Simulation summary

compound	symmetry	case	theory	remark	result
Bi₂AlGa	Cm	-	hybrid DFT (HSE06)	doubtful: it includes the strain energy of another functional's geometry	energy relative to the I-42d order -2.866 meV/atom
Mg₄Cd₂S₅Se	P3m1	-	DFT (r2SCAN)	-	calculated smallest direct gap 1.789 eV
Cd₆S₅Te	R3	-	DFT (PBEsol)	-	calculated smallest direct gap 0.823 eV
Ca₂NCl (calcium nitride chloride)	R-3m	[1-100]–[11-20] shear strain: +4.5%	TPSS	doubtful	hole mass (harmonic mean over directions) 2.227 m_e
Cu₂Sr₂SiGe₃	Amm2	-	PET-OMAD-S (machine-learned potential)	without LO-TO splitting	highest zone-center phonon frequency 338 cm⁻¹
IrBa₃O₆	Fm-3m	-	hybrid DFT (HSE06)	-	net magnetic moment 0.3 μB per atom
CI₄ (tetraiodomethane)	I-42m	ε_[110] = +0.8%, uniaxial	rev-vdW-DF2	-	energy relative to the unstrained cell 0.068 meV/atom; uniaxial stress, positive in tension 0.105 GPa
Cd₇SnSe₄Te₄	Pm	-	r2SCAN+rVV10	-	density of states within about 0.4 eV of the Fermi level 0.118 states/eV per atom
InBi (indium monobismuthide)	P6₃/mmc	-	vdW-DF-C09	-	density of states within about 0.2 eV of the Fermi level 0.583 states/eV per atom; mean Fermi velocity 7.988 10⁵ m/s
CuRuW₂Nb₄	R-3m	-	HISS	-	volume 16 Å³ per atom
Cu₅Co₃	P4/mmm	-	DFT (PBEsol)	-	density of states within about 0.2 eV of the Fermi level 0.884 states/eV per atom; spin polarisation near the Fermi level -62.21 %; largest spin moment on one atom 1.606 μB; orbital moment of the most magnetic element 0.091 μB
β-indium(II) selenide	P6₃/mmc	-	PET-OMat-S+D3(BJ) (machine-learned potential)	-	volume 30 Å³ per atom
Ag₄Sr	I4/mmm	-	TPSS	-	density of states within about 0.2 eV of the Fermi level 0.361 states/eV per atom
SnBaO₂	Pmmn	-	HSE06+BSE	-	binding energy of the lowest direct exciton 0.851 eV; energy of the lowest bright exciton 1.308 eV; onset of strong absorption (10 per μm) 1.231 eV
Cu₅Pd₄	C2/m	-	DFT (r2SCAN)	-	formation energy -0.1 eV per atom
Cu₆GdLaCa	P6/mmm	-	DFT (PBEsol)	-	density of states within about 0.4 eV of the Fermi level 0.730 states/eV per atom; spin polarisation near the Fermi level -16.68 %; largest spin moment on one atom 6.843 μB